DFT results

Compound	Space group	Theory	Mean electron mass [electron masses]
C20H28MgNa2O26	C2/m, No. 12	r2SCAN+rVV10	6.20
ZnTlSb	Pnma, No. 62	r2SCAN+rVV10	0.18
LiTlReCl6	P-31c, No. 163	r2SCAN+rVV10	7.80
Rb3SeF	Pm-3m, No. 221	r2SCAN+rVV10	0.29